Calculated properties

Calculations on the (110) facet of V$_{2}$Ti in No. 139 (thickness t = 6.4 Å) with r2SCAN+D3(BJ)-ATM yield a work function of 4.8 eV.
With r²SCAN, we obtain for the (010) surface of La3Au2Si4 in C2/m (4.2 Å film) a work function of 3.5 eV.